| crystal | case | functional | remark | result |
|---|---|---|---|---|
| Ruddlesden-Popper Sr₄Ti₃O₁₀ with 1 Sr replaced by La and 1 Ti replaced by Al per 2 formula units | lowest-energy config. found, stress σ = 0, s.g. C2 | r2SCAN+rVV10 | not checked against measurements | mean bond length of Al 1.923 Å; shortest bond of Al 1.900 Å; effective coordination number of Al 6; largest displacement of Al from its ideal site 0.06 Å; largest displacement of O from its ideal site 0.31 Å |
| rutile TiO2 with 2 Al for Ti and 1 O vacancy in 16 formula units | lowest arrangement found, (100) film at 0% biaxial strain, space group Fmm2 | r2SCAN+rVV10 | not checked against measurements; functionals give different space groups | mean bond length of Al 1.901 Å; shortest bond of Al 1.865 Å; effective coordination number of Al 5.9; largest displacement of Al from its ideal site 0.07 Å; mean bond length of Ti 1.936 Å; shortest bond of Ti 1.752 Å |
| the 180° domain wall on (21-30) in wurtzite AlN | an IDB* with a kink every 2½ cells, whose step moves those kinks | r2SCAN+rVV10 | - | mean bond length of Al (inside a domain) 1.889 Å; mean bond length of Al (at the wall) 1.883 Å; mean bond length of Al (at the moving wall's transition state) 1.879 Å |
| perovskite SrTiO3 with 1 La for Sr and 1 Al for Ti in 4 formula units | lowest arrangement found, (001) film clamped to the lattice of SrMoO3, space group P1 | r2SCAN+rVV10 | not checked against measurements; for one orientation of the dopants | mean bond length of Al 1.943 Å; shortest bond of Al 1.892 Å; effective coordination number of Al 5.9; largest displacement of Al from its ideal site 0.04 Å; largest displacement of O from its ideal site 0.24 Å |